First-principles data

According to DFT-PBEsol, Zn<sub>2</sub>Ge<sub>3</sub>O<sub>8</sub> (C2/m) has a θ<sub>D</sub> from elastic constants of 437.9 K. According to DFT-r2SCAN, Cr<sub>3</sub>NiN (P-4m2) has a θ<sub>D</sub> from elastic constants of 518.3 K. According to DFT-HSE06, BaIn<sub>2</sub> (Imma) has a θ<sub>D</sub> from elastic constants of 210.1 K. According to DFT-PBEsol, SrPbIn<sub>2</sub>Al<sub>2</sub>Te<sub>8</sub> (P422) has a θ<sub>D</sub> from elastic constants of 170.0 K. At the DFT-PBEsol level, K<sub>2</sub>CdCl<sub>4</sub> (C2/m) shows a θ<sub>D</sub> from elastic constants of 195.8 K. At the DFT-PBEsol level, ordered Hf<sub>0.5</sub>Zr<sub>0.5</sub>O<sub>2</sub> (Cmmm) shows a θ<sub>D</sub> from elastic constants of 528.6 K. At the DFT-PBEsol level, SrZnOTe (P63mc) shows a θ<sub>D</sub> from elastic constants of 254.0 K. According to DFT-r2SCAN, MnIr2Ga (Fm-3m) has a θ<sub>D</sub> from elastic constants of 360.3 K. At the SevenNet-l3i5 (machine-learned potential) level, LaAuCu<sub>2</sub> (R3m) shows a θ<sub>D</sub> from elastic constants of 184.9 K. At the DFT-PBEsol level, LaIn2O4 (Cmcm) shows a θ<sub>D</sub> from elastic constants of 339.6 K. At the DFT-PBEsol level, Mg<sub>4</sub>La<sub>4</sub>BiAs<sub>3</sub>O<sub>2</sub> (Amm2) (on the lattice of Mg4La4BiSb3O2) shows a θ<sub>D</sub> from elastic constants of 292.3 K. At the DFT-r2SCAN level, Ga<sub>4</sub>NPAs<sub>2</sub> (P-4m2) shows a θ<sub>D</sub> from elastic constants of 409.2 K. At the SevenNet-0 (machine-learned potential) level, LaPd<sub>4</sub>Zn (F-43m) shows a θ<sub>D</sub> from elastic constants of 161.1 K. According to DFT-r2SCAN, Co4Ir2MoTi (Amm2) has a θ<sub>D</sub> from elastic constants of 490.3 K. At the DFT-r2SCAN level, Rb<sub>2</sub>CdSiTe<sub>4</sub> (I-42m) shows a θ<sub>D</sub> from elastic constants of 144.4 K. According to DFT-PBEsol, NbAu<sub>3</sub> (Pmmn) has a θ<sub>D</sub> from elastic constants of 260.4 K. At the DFT-PBEsol level, NbRu4Mo (C2/m) shows a θ<sub>D</sub> from elastic constants of 362.8 K. According to DFT-r2SCAN, molybdenum digermanide (MoGe<sub>2</sub>) (Pnma) has a θ<sub>D</sub> from elastic constants of 503.8 K. At the DFT-PBEsol level, Zr5TiGa2C2 (Amm2) shows a θ<sub>D</sub> from elastic constants of 462.0 K. According to DFT-PBEsol, Cr<sub>2</sub>Ta<sub>2</sub>C<sub>3</sub> (C2/m) has a θ<sub>D</sub> from elastic constants of 589.8 K. At the DFT-PBEsol level, Na<sub>2</sub>PtO<sub>3</sub> (C2/m) shows a θ<sub>D</sub> from elastic constants of 412.4 K. At the DFT-PBEsol level, Nb<sub>5</sub>Pb (Cmmm) shows a θ<sub>D</sub> from elastic constants of 293.5 K. At the DFT-PBEsol level, HfTe3Se (Ama2) shows a θ<sub>D</sub> from elastic constants of 198.1 K. At the DFT-PBEsol level, NaScW<sub>2</sub>O<sub>8</sub> (P-3m1) shows a θ<sub>D</sub> from elastic constants of 223.4 K.